When hexagonal MoVSi (No. 189) is calculated with r2SCAN meta-GGA, the resistivity–mean free path product along the worst axis is 41.1 ×10⁻¹⁶ Ω m².
When monoclinic Cu3SiSe2S2 (No. 5) is calculated with r2SCAN meta-GGA, the resistivity–mean free path product along the worst axis is 24.0 ×10⁻¹⁶ Ω m².
We ran r2SCAN meta-GGA on CaMg2Ge (P4/nmm) and found that its resistivity–mean free path product along the worst axis is 441 ×10⁻¹⁶ Ω m².
We ran r2SCAN meta-GGA on tetragonal NiHf2Si2 (No. 127) and found that its resistivity–mean free path product along the worst axis is 27.6 ×10⁻¹⁶ Ω m².
We ran r2SCAN+rVV10 on tetragonal InIrBa2N (No. 123) and found that its resistivity–mean free path product along the worst axis is 26.0 ×10⁻¹⁶ Ω m².
When orthorhombic In2AuBa2 (No. 38) is calculated with r2SCAN meta-GGA, the resistivity–mean free path product along the worst axis is 58.3 ×10⁻¹⁶ Ω m².
We ran r2SCAN meta-GGA on tetragonal PtV2Ge (No. 123) and found that its resistivity–mean free path product along the worst axis is 22.4 ×10⁻¹⁶ Ω m².
We ran r2SCAN meta-GGA on Ca5Ag5Zn2 (C2/m) and found that its resistivity–mean free path product along the worst axis is 24.6 ×10⁻¹⁶ Ω m².
When Y3Cu4Zn2 (C2/m) is calculated with r2SCAN meta-GGA, the resistivity–mean free path product along the worst axis is 13.3 ×10⁻¹⁶ Ω m².
We ran r2SCAN meta-GGA on tetragonal AlAg2Mg (No. 123) and found that its resistivity–mean free path product along the worst axis is 14.8 ×10⁻¹⁶ Ω m².
When hexagonal TaSc2B6 (No. 191) is calculated with r2SCAN meta-GGA, the resistivity–mean free path product along the worst axis is 15.1 ×10⁻¹⁶ Ω m².
We ran r2SCAN meta-GGA on tetragonal Al2Pd9Zr (No. 123) and found that its resistivity–mean free path product along the worst axis is 20.1 ×10⁻¹⁶ Ω m².
We ran r2SCAN meta-GGA on Ti6Ru5Ir (Immm) and found that its resistivity–mean free path product along the worst axis is 21.4 ×10⁻¹⁶ Ω m².
When orthorhombic GaZnScSi (No. 47) is calculated with r2SCAN meta-GGA, the resistivity–mean free path product along the worst axis is 10.7 ×10⁻¹⁶ Ω m².
We ran r2SCAN meta-GGA on orthorhombic MnMgB4 (No. 65) and found that its resistivity–mean free path product along the worst axis is 355 ×10⁻¹⁶ Ω m².
When hexagonal Au2Ag7 (No. 189) is calculated with r2SCAN meta-GGA, the resistivity–mean free path product along the worst axis is 11.5 ×10⁻¹⁶ Ω m².
When monoclinic In2Au2Ca (No. 11) is calculated with r2SCAN meta-GGA, the resistivity–mean free path product along the worst axis is 33.4 ×10⁻¹⁶ Ω m².
When triclinic PtRuNi3 (No. 2) is calculated with r2SCAN meta-GGA, the resistivity–mean free path product along the worst axis is 12.9 ×10⁻¹⁶ Ω m² and the degree of spin polarization of the current is -5 %.
We ran r2SCAN meta-GGA on orthorhombic Ga7Co5Zr (No. 44) and found that its resistivity–mean free path product along the worst axis is 29.8 ×10⁻¹⁶ Ω m² and its degree of spin polarization of the current is 47 %.
When SrAu6Al (R-3m) is calculated with r2SCAN meta-GGA, the resistivity–mean free path product along the worst axis is 86.8 ×10⁻¹⁶ Ω m².
We ran r2SCAN meta-GGA on Ca3Hg2 (P4/mbm) and found that its resistivity–mean free path product along the worst axis is 18.1 ×10⁻¹⁶ Ω m².
When monoclinic Sn2Ga2In5 (No. 12) is calculated with r2SCAN meta-GGA, the resistivity–mean free path product along the worst axis is 20.0 ×10⁻¹⁶ Ω m².
We ran r2SCAN meta-GGA on tetragonal MoZrHf (No. 107) and found that its resistivity–mean free path product along the worst axis is 17.5 ×10⁻¹⁶ Ω m² and its degree of spin polarization of the current is 31 %.
When rhombohedral In5Ag12Sr2 (No. 166) is calculated with r2SCAN meta-GGA, the resistivity–mean free path product along the worst axis is 22.5 ×10⁻¹⁶ Ω m².
We ran r2SCAN+rVV10 on orthorhombic RuTaS4 (No. 38) and found that its resistivity–mean free path product along the worst axis is 357 ×10⁻¹⁶ Ω m².
We ran r2SCAN meta-GGA on monoclinic ordered Ba2.5Sr2.5In (No. 12) and found that its resistivity–mean free path product along the worst axis is 58.9 ×10⁻¹⁶ Ω m² and its degree of spin polarization of the current is 18 %.
When tetragonal BiAuZr6 (No. 139) is calculated with r2SCAN meta-GGA, the resistivity–mean free path product along the worst axis is 22.3 ×10⁻¹⁶ Ω m².
We ran r2SCAN meta-GGA on tetragonal NiMg3Y4 (No. 123) and found that its resistivity–mean free path product along the worst axis is 17.6 ×10⁻¹⁶ Ω m² and its degree of spin polarization of the current is -5 %.
We ran r2SCAN meta-GGA on orthorhombic Co2Y7S2 (No. 44) and found that its resistivity–mean free path product along the worst axis is 136 ×10⁻¹⁶ Ω m².
We ran r2SCAN meta-GGA on monoclinic Al2Ag5 (No. 15) and found that its resistivity–mean free path product along the worst axis is 12.4 ×10⁻¹⁶ Ω m².
We ran r2SCAN meta-GGA on monoclinic Zn2CuSc2 (No. 12) and found that its resistivity–mean free path product along the worst axis is 28.9 ×10⁻¹⁶ Ω m².
When Ba2In2Bi3 (C2/m) is calculated with r2SCAN+rVV10, the resistivity–mean free path product along the worst axis is 370 ×10⁻¹⁶ Ω m².